Simulation summary

tetragonal PTO, Ba-on-Pb substitution by DFT-HSE06 -> closest barium–oxygen distance, charge state 0 2.72 Å, Ba off-site displacement, q = 0 0.34 Å